DFT results

crystal; symmetry; case; functional; remark; eQV_zz/h (⁵¹V) [MHz]
4H-silicon carbide; P6_3mc; pair made of a vanadium-for-silicon substitution and a fluorine-for-carbon substitution, 4H polytype, charge +2, spin 1, on the hexagonal site of C and the quasi-cubic site of Si, about C1 symmetry, nucleus: V with 3 C at 1.99 to 2.03 Å and 1 F at 2.06 Å, part of the defect and with the most spin; DD-PBE0 on HSE06 geometries; not checked against measurements; -5.98